Calculated properties

[PET-MAD-S 1.6 (machine-learned potential)] ordered Ga0.75Al0.25N (#65): lowest zone-center optical phonon frequency (negative if imaginary) = 156.2 cm^-1
[Stillinger-Weber (force field)] CdZnSeTe (P3m1), -0.8% uniaxial strain along [11-20]: lowest zone-center optical phonon frequency (negative if imaginary) = 68.82 cm^-1
[PBE] NbMo3 (Cmmm): lowest zone-center optical phonon frequency (negative if imaginary) = 105.8 cm^-1
[PBE+SOC] lithium fluoride (Li2F) (#164): lowest zone-center optical phonon frequency (negative if imaginary) = 237.8 cm^-1
[SevenNet-l3i5 (machine-learned potential)] YAlSe3 (Pm-3m), at 2.5 GPa: lowest zone-center optical phonon frequency (negative if imaginary) = -126.7 cm^-1
[PBE] A-type Sc2O3: lowest zone-center optical phonon frequency (negative if imaginary) = 176.9 cm^-1, average electronic part of the relative permittivity = 5.152; vs experiment: Sc2O3 (Ia-3): electronic permittivity 4 (square of refractive index)
[PBE] Nb-Ta compound NbTa2 (#164): lowest zone-center optical phonon frequency (negative if imaginary) = 95.43 cm^-1
[LDA] TlAlPAs (P3m1): lowest zone-center optical phonon frequency (negative if imaginary) = 49.91 cm^-1
[PET-OMat-S (machine-learned potential)] ordered Sc0.5In0.5N (#164): lowest zone-center optical phonon frequency (negative if imaginary) = 73.33 cm^-1
[PBEsol] AgTlI2 (I4/mcm): lowest zone-center optical phonon frequency (negative if imaginary) = 20.53 cm^-1
[SevenNet-l3i5+D3(BJ) (machine-learned potential)] copper indium gallium oxide (Cu2InGaO4) (#187), +0.75% axial strain in the [0001] direction: lowest zone-center optical phonon frequency (negative if imaginary) = 28.77 cm^-1
[EAM (force field)] Al-Cu compound AlCu (#166), +2.4% [0001] uniaxial strain, lateral dimensions fixed: lowest zone-center optical phonon frequency (negative if imaginary) = 156.5 cm^-1
[PET-MAD-S 1.6+D3(BJ) (machine-learned potential)] In8Te3Se3S2 (Pm): lowest zone-center optical phonon frequency (negative if imaginary) = 16.94 cm^-1
[PBEsol] alpha-quartz GeO2 (P3221): lowest zone-center optical phonon frequency (negative if imaginary) = 114.0 cm^-1
[MACE-MPA-0 (machine-learned potential)] Ti-Ta compound TiTa2 (#227), lattice parameters set to HfTa2 values: lowest zone-center optical phonon frequency (negative if imaginary) = 44.19 cm^-1
[PBEsol] CdZnSSe (#26), +2.4% axial strain in the [010] direction: lowest zone-center optical phonon frequency (negative if imaginary) = 35.79 cm^-1